DFT-r2SCAN gives an In atom (bonded to 6 O; 2.40 Å from the defect) at interstitial H (charge +1; as a hydroxyl; nearest metals In at 2.4 Å, In at 2.4 Å, In at 2.7 Å, Ga at 2.7 Å and Ga at 2.9 Å) in In-Ga-O in the amorphous phase (In:Ga at. ratio 2:1) (remark: such values missed their lab check, which had only other elements; a learned potential made the glass) a quadrupole coupling C_Q of ¹¹⁵In of 208 MHz and a field-gradient asymmetry η of 0.19.
HSE06 on r2SCAN geometries predicts that an In atom (bonded to 6 O; 3.96 Å from the defect) at interstitial H (charge +1; as a hydroxyl; nearest metals In at 2.6 Å, In at 2.7 Å, In at 2.8 Å, In at 2.9 Å and In at 2.9 Å) in am-In₂O₃ (remark: such values missed their lab check, which had only other elements; a learned potential made the glass) has a quadrupole coupling C_Q of ¹¹⁵In of 224 MHz.
HSE06 on r2SCAN geometries predicts that an In atom (bonded to 6 O at 2.09 to 2.55 Å) in In-Zn-O in the amorphous phase (In:Zn at. ratio 2:1) (pristine structure from quench run 7) (remark: such values missed their lab check, which had only other elements; a learned potential made the glass; the sign means little, as η is near 1) has a quadrupole coupling C_Q of ¹¹⁵In of -171 MHz.
HSE06 on r2SCAN geometries gives an In atom (bonded to 5 O; to 6 O without the defect; 3.01 Å from the defect) at an O vacancy (charge 0; the missing O was bonded to 2 In and 1 Zn; nearest metals Zn at 1.7 Å, In at 2.1 Å, In at 2.5 Å, Zn at 2.7 Å and In at 3.0 Å) in amorphous In-Zn oxide (In:Zn = 5:1) (remark: such values missed their lab check, which had only other elements; a learned potential made the glass; it may ionize in a larger cell) a quadrupole coupling C_Q of ¹¹⁵In of 185 MHz.
HSE06 on r2SCAN geometries gives an In atom (bonded to 5 O at 2.07 to 2.54 Å) in a-InGaZnO (In:Ga:Zn = 4:1:1) (pristine structure from quench run 6) (remark: such values missed their lab check, which had only other elements; a learned potential made the glass) a quadrupole coupling C_Q of ¹¹⁵In of -182 MHz.
HSE06 on r2SCAN geometries predicts that an In atom (bonded to 5 O and 1 H; to 5 O without the defect; 2.16 Å from the defect) at interstitial H (charge -1; as H on metal; nearest metals In at 1.9 Å, Zn at 2.0 Å, In at 2.2 Å, In at 3.0 Å and In at 3.4 Å) in amorphous In-Zn oxide (In:Zn = 1:1) (remark: such values missed their lab check, which had only other elements; a learned potential made the glass; usually not the lowest form at this charge; includes a lasting rearrangement of the glass) has a quadrupole coupling C_Q of ¹¹⁵In of -198 MHz.
HSE06 on r2SCAN geometries predicts that an In atom (bonded to 6 O; 3.58 Å from the defect) at interstitial H (charge -1; as H on metal; nearest metals Ga at 1.8 Å, In at 1.9 Å, Ga at 2.8 Å, Ga at 3.0 Å and Zn at 3.2 Å) in a-InGaZnO (In:Ga:Zn = 1:4:1) (remark: such values missed their lab check, which had only other elements; a learned potential made the glass; usually not the lowest form at this charge) has a quadrupole coupling C_Q of ¹¹⁵In of 188 MHz.
HSE06 on r2SCAN geometries predicts that an In atom (bonded to 3 O and 1 H; to 4 O without the defect; 1.87 Å from the defect) at an O vacancy with one H 4.3 Å away (charge +1; as H on metal; the missing O was bonded to 2 In and 1 Ga; the metals nearest to the vacant site are Ga at 1.9 Å, In at 2.4 Å, In at 2.9 Å, Zn at 3.3 Å and Zn at 4.0 Å) in low-density amorphous InGaZnO₄ (4.75 g/cm³) (remark: such values missed their lab check, which had only other elements; a learned potential made the glass) has a quadrupole coupling C_Q of ¹¹⁵In of 345 MHz.